Computed values

Calculations on the gas-phase dissociative electron attachment e⁻ + SnH2(vinyl) → SnH(vinyl) + H⁻ with ωB97M-V//ωB97X-D3(BJ) (remark: not checked against measurements) yield a thermochemical threshold energy at 0 K of 1.17 eV. With HSE06 on r2SCAN geometries, we obtain for an O atom (neighbours Zn at 2.06 Å (which has 4 O), In at 2.11 Å (5 O), In at 2.15 Å (5 O), In at 2.24 Å (6 O); 2.32 Å from the defect) at an O vacancy (charge +2; the missing O was bonded to 2 In, 1 Ga and 1 Zn; nearest metals In at 2.3 Å, In at 2.3 Å, Zn at 2.5 Å, Ga at 2.9 Å and Ga at 3.2 Å) in amorphous form of InGaZnO$_4$ (remark: such values missed their lab check; a learned potential made the glass; the sign means little, as η is near 1) a quadrupole coupling C_Q of ¹⁷O of -2.13 MHz and a field-gradient asymmetry η of 0.90. With r2SCAN meta-GGA, we obtain for interstitial Sb in amorphous Si$_2$N$_2$O (in the +2 charge state, mean over the most stable site of each cell) (remark: a learned potential made the glass; the guest binds to a flaw of the glass in some cells) a Bader charge of Sb of 1.31 e and a net spin moment of 1 μB. Calculations on adsorption of O$_2$ on bare hexagonal La$_2$O$_3$(0001) (intact molecule, surface coverage 0.83 nm^-2) with rev-vdW-DF2//r2SCAN+rVV10 (remark: not checked against measurements) yield an adsorption energy (negative if bound) of -0.12 eV. Calculations on the etch step (*Ge)2SiF2 → the surface without it + SiF2(g) (SiF2 leaving; once the site has reacted with 1 F2; Ge in place of three of the site's Si neighbours) on Si(100)-(2×1), with one F on each dimer atom (1.18 nm² cell) with r2SCAN+rVV10 (remark: this method missed its lab check on desorption) yield a reaction energy (to the separated products) of 2.98 eV and a desorption energy of the gaseous product of 0.43 eV. With r2SCAN+rVV10//rev-vdW-DF2, we obtain for the reaction Ru(CH3C(CH)CHC(CH2)CH3)(EtCp)* → Ru(EtCp)* + CH3C(CH)CHC(CH2)CH3* on Ru(0001) (remark: the same calculation in rev-vdW-DF2 missed its lab check; the barrier may be far too high, as the path may not begin at the reactant's lowest pose) an activation barrier from the adsorbed reactant of 0.34 eV. Calculations on wurtzite GaN doped with 4.17% Dy on the cation sites (stress-free, Ga$_{46}$Dy$_2$N$_{48}$ SQS supercell, one configuration, monodomain) with r2SCAN meta-GGA (remark: not checked against measurements) yield an elastic constant C11 of 339 GPa, an elastic constant C12 of 131 GPa, an elastic constant C13 of 101 GPa, an elastic constant C33 of 365 GPa and an elastic constant C44 of 91 GPa. Calculations on SiH$_2$Br$_2$_ads on molybdenum (111) with RPBE//rev-vdW-DF2 (remark: the same calculation in rev-vdW-DF2 missed its lab check; some starts fell apart, so it may be short-lived) yield an adsorption energy (negative if bound) of 0.05 eV and a formation energy (against HBr(g), SiH4(g) and H2(g)) of -1.33 eV. With a collision-limit estimate on ωB97M(2)//PBE0-D3(BJ), we obtain for the gas-phase reaction PbMe4 → PbMe3 + Me (remark: not checked against measurements) a log10 of an upper bound on the high-pressure rate constant in s⁻¹ (200 °C) of -8.4, a log10 of an upper bound on the high-pressure rate constant in s⁻¹ (300 °C) of -3.6 and a log10 of an upper bound on the high-pressure rate constant in s⁻¹ (400 °C) of -0.3. With RPBE-D3(0) on r2SCAN+rVV10 geometries, we obtain for one H2O molecule on free-standing pristine hexagonal bilayer SiO2 (remark: r2SCAN+rVV10 missed its lab check on the few such cases measured) an adsorption energy (in its physisorption well, negative if bound) of -0.167 eV and an energy relative to the free gas (in its well within the opening) of -0.21 eV. Calculations on substitutional nickel on the scandium site in Al-Sc compound Al$_3$Sc (Pm$\bar{3}$m, no. 221) (rich limits from the elemental reference phases or the onset of spontaneous vacancy formation, neglecting secondary compound phases) with RPBE on r2SCAN geometries (remark: not checked against measurements) yield a solution energy (Al-rich, Ni from bulk Ni) of -0.07 eV and a solution energy (Sc-rich, Ni from bulk Ni) of 1.67 eV. Calculations on tetragonal-phase (P4mm) BaTiO$_3$(001) with RuO$_2$-terminated SrRuO$_3$(001) top and bottom contacts shorted together (17 cation planes thick, ending in BaO, cubic perovskite SrRuO3 strained to fit the film, abrupt single-domain model, with Sr in place of all the outermost cations at its top interface, polarized away from the top interface, at the interface that the polarization points toward) with r2SCAN+rVV10 (remark: not checked against measurements) yield an areal density of contacts from the film's O to the electrode's Ru of 6.4 per nm², a shortest length of contacts from the film's O to the electrode's Ru of 2.05 Å, a mean length of contacts from the film's O to the electrode's Ru of 2.05 Å, an areal density of contacts from the film's Ba to the electrode's O of 25.4 per nm², a shortest length of contacts from the film's Ba to the electrode's O of 2.81 Å and a mean length of contacts from the film's Ba to the electrode's O of 2.81 Å. Calculations on gaseous Ga(NHMe)3⁻ (doublet, anion of: tris(methylamido)gallium) with ωB97X-D3(BJ) (remark: the ion is at best metastable) yield a Ga-N distance (center to ligand) of 1.922 Å and a N-Ga-N angle of 109 degrees. Calculations on an In atom (neighbours O at 2.03, 2.16, 2.28 and 2.40 Å; nearest metal Ga at 3.04 Å; 1.73 Å from the defect) with the most spin in its sphere at an O vacancy holding one H (charge 0; as H on metal; the missing O was bonded to 2 In and 1 Ga; nearest metals In at 1.7 Å, In at 2.0 Å, Ga at 2.2 Å, Zn at 3.4 Å and Zn at 3.5 Å) in amorphous In-Ga-Zn oxide (In:Ga:Zn = 1:3:2) with r2SCAN meta-GGA (remark: not checked against measurements; a learned potential made the glass; this method's Ga and In couplings were 30 to 70% too small in two measured radicals; the isotropic part lacks core polarization; this form is never the stable one in HSE06) yield an isotropic ¹¹⁵In hyperfine coupling of 4654 MHz, a principal ¹¹⁵In hyperfine value (smallest in size) of 4563 MHz, a principal ¹¹⁵In hyperfine value (middle in size) of 4567 MHz and a principal ¹¹⁵In hyperfine value (largest in size) of 4833 MHz. Calculations on the gas-phase dissociation TeEtCl → TeEt + Cl with ωB97M-V//ωB97X-D3(BJ) (remark: not checked against measurements) yield a bond dissociation energy at 0 K of 2.66 eV. Calculations on substitutional Mg on one Si site 3.1 Å below the Si-terminated C54-TiSi$_2$(111) surface (shortest axis a, longest axis c) with r2SCAN+rVV10 on rescaled rev-vdW-DF2 geometries (remark: the same calculation in rev-vdW-DF2 missed its lab check on pure metals; the clean surface is partly reconstructed) yield a substitution energy (Mg taken from solid Mg, Si returned to solid Si) of 1.16 eV and a segregation energy (from the like site 4.4 Å deep, negative if this site is favored) of -0.22 eV. With r2SCAN with HSE06 band edges, we obtain for substitutional fluorine on the oxygen site in bromellite (BeO) (remark: the carriers may be the host's own; this method missed its lab check on levels) a zero phonon line (hole capture at charge -1) of 7.56 eV, a relaxation energy (hole capture at charge -1) of 2.53 eV, a mean phonon energy (hole capture at charge -1) of 92 meV, a lower bound on the Huang Rhys factor (hole capture at charge -1) of 27.6, a classical barrier to nonradiative capture (hole capture at charge -1) of 2.50 eV and an emission width at 300 K (hole capture at charge -1) of 1.17 eV. With RPBE//rev-vdW-DF2, we obtain for the reaction Ir(cod)Cp(g) + 13 NH3(g) → Ir(s) + 13 HCN(g) + 43/2 H2(g) (cod: 1,5-cyclooctadiene) (remark: this method missed its lab check, putting depositions too far uphill) an electronic reaction energy of 25.43 eV, a reaction free energy with each gas at 1 bar (200 °C) of 7.06 eV, a reaction free energy with each gas at 1 bar (300 °C) of 4.27 eV and a reaction free energy with each gas at 1 bar (400 °C) of 1.42 eV. With r2SCAN on r2SCAN+rVV10 geometries, we obtain for a Si atom (in Cl2Si; bonded to 2 Cl, and to O and Al of the surface) of reacted SiCl2 (turned into Cl2HOSi (with OH from the slab, on Al)) on amorphous Al$_2$O$_3$ with 7.2 OH groups/nm² (adsorbate coverage of 0.90 per nm²) (remark: one small patch, and a learned potential made the glass; the surface is metastable, as it has a lower form; other products may be lower) a Bader charge of Si (ground state) of 1.61 e, a Bader charge of Si (with the core hole, counting its charge) of 1.53 e and an adsorbate's gain of Bader electrons with the core hole (which overstates the charge transfer) of 0.37. With r2SCAN+rVV10, we obtain for a single Na atom on free-standing graphene with a divacancy co-doped by N and O alternating over its 4 rim sites (saddle-point geometry for through-sheet diffusion) a distance from the sheet's mid-plane of 0.00 Å, a Bader charge of Na of 0.86 e, a Hirshfeld moment of Na of 0.00 μB, a net spin moment of 0 μB, a shortest Na-N distance of 2.01 Å and a shortest Na-O distance of 2.03 Å. Calculations on substitutional copper in diamond (C) (charge +1, spin 1, about C3v symmetry, nucleus: Cu with 7 C at 1.79 to 2.48 Å, part of the defect and with the most spin) with DD-PBE0 on HSE06 geometries (remark: transition-metal guests' couplings missed their lab check; much of the isotropic part may be the PAW potential's error; the orbital term is left out, and may be large) yield an isotropic ⁶³Cu hyperfine coupling a of -67.6 MHz. Calculations on the aluminum–vacancy complex (Al$_{\mathrm{Hf}}$–V$_{\mathrm{O}}$) in monoclinic HfO$_2$ (charge 0, spin 1/2, on the O site with 3 Hf at a mean 2.08 Å, about C1 symmetry, nucleus: Hf with 7 O at 2.05 to 2.25 Å, 3.38 Å from the atom with the most spin) with r2SCAN on HSE06 geometries yield a net spin on the atom (in its Voronoi cell) of 0.007 electrons. With r2SCAN-D4//ωB97X-D3(BJ), we obtain for the gas-phase dissociation SiMe3(nBu) → SiMe3 + nBu (remark: not checked against measurements) a bond dissociation energy at 0 K of 3.46 eV. With r2SCAN meta-GGA, we obtain for Hf$_{0.5}$Zr$_{0.5}$O$_2$:Ca (Pca2₁, 3.12% cation-site substitution, 1.56% of O sites vacant for charge balance) (single-domain (001) epitaxial film at +2% in-plane biaxial strain, single Zr$_{16}$Hf$_{15}$CaO$_{63}$ SQS, 1 ∥ long axis, 3 ∥ polarization defined relative to the fluorite phase) (remark: not checked against measurements) an elastic constant C44 of 80 GPa, an elastic constant C55 of 56 GPa and an elastic constant C66 of 92 GPa. With r2SCAN-D4/SMD//B3LYP-D4 with 12 explicit outer waters, we obtain for the aqueous equilibrium [Au(H2O)2]⁺ + C2O4²⁻ ⇌ [Au(C2O4)(H2O)]⁻ + H2O (ligand, in any protonation state: oxalate) (remark: the same calculation in ωB97M-V/SMD missed its lab check; the method's mean absolute error on like measurements is 1.9 log units) a log10 of the binding constant at 25 °C of 4.2. Calculations on a Hf atom (bonded to 6 O at 2.05 to 2.76 Å and 1 Al at 2.97 Å; 2.4 Å into the amorphous HfO2 from the electrode's outer plane) in a stack of amorphous HfO2 between Ti3AlC(001) electrodes with r2SCAN ΔSCF (remark: atoms' shifts narrowly missed their lab check; one small model of the interface; the stack's own moments are left out; a final state screened by an electron from the metal, up to 1 eV under the poorly screened one; the oxide's binding energies are probably too high) yield a difference of the Hf 4f binding energy from that of gaseous HfF4 (the solid's counted from the Fermi level, and the gas's from the vacuum level) of -9.23 eV. With r2SCAN+rVV10, we obtain for non-polar orthorhombic (Pbcn) HfO2 with Sn on 3.12% of the cation sites and uncompensated vacancies on 1.56% of the O sites (stress-free, one quasi-random Hf31SnO63 cell) (remark: not checked against measurements) an energy relative to the polar Pca21 phase of 65.9 meV per formula unit. Calculations on a surface Ga atom (bonded to 3 N, and to In of the adsorbate; 0.1 Å above the adsorbate-free surface's top heavy atom) beside reacted InMe3 (split into CH3In (on Ga and N), CH3 (on N) and CH3 (on Ga)) on clean GaN(10$\bar{1}$0) slab (adsorbate coverage of 1.01 per nm²) with r2SCAN ΔSCF on r2SCAN+rVV10 geometries (remark: its lab check passed, but had no case like this; its calibration, in a metal, may not carry over; other products may be lower) yield a core-level Ga 2p3/2 binding energy (from the vacuum level of the adsorbate-free surface, calibrated to one measured line) of 1121.80 eV. Calculations on N on O's site in amorphous In-Ga oxide (In:Ga = 1:2) (at an O site originally bonded to Ga at 1.78 Å, In at 2.05 Å, In at 2.12 Å, Fermi level at the conduction band minimum, against ½N2 and ½O2) with r2SCAN meta-GGA (remark: a learned potential made the glass; not checked against measurements, and a related check on crystals missed; one site in one model) yield a formation energy (charge -1) of 4.46 eV. Calculations on a Ga dangling bond with two As and one O back-bond near the Al$_2$O$_3$/cation-terminated In$_{0.5}$Ga$_{0.5}$As(001) interface (0.5 Å into the In0.5Ga0.5As from interface 1, the upper cation-terminated (001) face of In0.5Ga0.5As against Al2O3, total charge +1, reaction: Ga-H + H on an anion → bare Ga + H2) with HSE06 hybrid DFT (remark: one path at one site in one model; not checked against measurements) yield an energy of the initial state relative to the neutral dangling bond alone, H2 in the gas and a hole at the valence edge of In0.5Ga0.5As of -1.42 eV, an energy of the transition state relative to the neutral dangling bond alone, H2 in the gas and a hole at the valence edge of In0.5Ga0.5As of -0.64 eV and an energy of the final state relative to the neutral dangling bond alone, H2 in the gas and a hole at the valence edge of In0.5Ga0.5As of -0.82 eV. Calculations on gaseous SiMe3(nPr) with PBE0-D3(BJ) yield a shortest Si-C distance (centre to ligand) of 1.876 Å, a longest Si-C distance (centre to ligand) of 1.882 Å, an intrinsic atomic orbital charge on the central Si of 1.19 e and a Bader charge on the central Si of 2.84 e. Calculations on an O atom (bonded to 2 In, 1 Ga and 1 Zn; 3.43 Å from the defect) at an O vacancy (charge 0; the missing O was bonded to 2 In and 1 Zn; nearest metals In at 2.0 Å, Zn at 2.1 Å, In at 2.6 Å, In at 2.7 Å and Ga at 3.4 Å) in amorphous InGaZnO_x (In/Ga/Zn molar ratio 3/1/1) with LAK on r2SCAN geometries (remark: such values missed their lab check; a learned potential made the glass; it may ionize in a larger cell) yield a quadrupole coupling C_Q of ¹⁷O of 2.64 MHz.